BEEF-vdW run on Cu6SnMoS8 (F-43m) finished: calculated lowest direct band-gap energy E_dir = 0.762 eV